Simulation summary

At the r2SCAN+rVV10 level, the reaction WF6 → WF5* + F* at a full inhibitor layer of aniline (bound by aniline + OH* → C6H6N* + H2O; 4.5 per nm²) on non-crystalline Al<sub>2</sub>O<sub>3</sub> with 7.2 surface OH groups per square nanometer (simulation cell cross-section 1.11 nm²) (remark: one patch of a glass that a learned potential made; the slab has a lower form) shows a d<sub>TS</sub>(W–O), reacting atoms of 1.99 Å, a d<sub>TS</sub>(F–Al), reacting atoms of 1.88 Å and a d<sub>TS</sub>(W–F), reacting atoms of 2.78 Å.